First-principles data

r²SCAN+rVV10 gives Tl2NbBr6 (P21/c) an effective mass of electrons along the crystallographic b axis of 1.1 m_e, an electron effective mass along a direction 12° from [100] of 1.3 m_e and an effective electron mass at 12° to the ab-plane normal of 5.4 m_e.